1. triclinic Al₂AsPSe₆Te₂ (P1, No. 1), in the Ga₂AsPSe₆Te₂ lattice: DFT-PBEsol (remark: doubtful) mean electronic dielectric constant ε∞ 12.39, n∞ (orientational average) 3.520